DFT results

| Formula | System | Theory | Remark | Energy of the crystal that it was cut from relative to the bulk rutile (P42/mnm) phase [meV per cation] |
|---|---|---|---|---|
| substrate-free brookite-type TiO₂ film ((001) orientation, 2 cation layers) | hkl relative to a 9.2 Å × 5.4 Å × 5.1 Å cell, unpassivated | r2SCAN+rVV10 | not checked against measurements; these methods wrongly put other TiO2 phases below rutile | -15.8 |
| (001)-cut slab of alpha-PbO₂-type GeO₂ (Pbcn) with 4 cationic layers and vacuum on both sides | hkl relative to a 4.3 Å × 5.3 Å × 4.8 Å cell, unpassivated | r2SCAN+rVV10 | not checked against measurements | 99.7 |